Calculated properties

Formula; Space group; Theory; Result
LaCu3Si; I4mm; r2SCAN; "Fermi-level DOS projected onto La 5d orbitals (per eV per La atom) 1.18; Fermi-level DOS projected onto La 4f orbitals (per eV per La atom) 0.081; Fermi-level DOS projected onto Cu 3d orbitals (per eV per Cu atom) 0.11; Fermi-level DOS projected onto Si 3p orbitals (per eV per Si atom) 0.55"
AlIrTi4; C2/m; r2SCAN; "Fermi-level DOS projected onto Ti 3d orbitals (per eV per Ti atom) 0.68; Fermi-level DOS projected onto Ir 5d orbitals (per eV per Ir atom) 0.39; Fermi-level DOS projected onto Al 3p orbitals (per eV per Al atom) 0.26"